| compound | symmetry | method | theoretical E_gap [eV] |
|---|---|---|---|
| monoclinic Na₂BaCeSe₄ | P2/m | HSE06 | 1.55 |